MgHfPd2 (space group Fm-3m), +1% biaxial strain in the (111) plane | r2SCAN | lattice constant a 6.500 Å | density 10.05 g/cm³ | mean distance to the nearest neighbour 2.775 Å | shortest distance from Mg to its first shell of neighbours 2.773 Å | longest distance from Mg to its first shell of neighbours 2.828 Å | strain normal to the (111) plane -0.935 %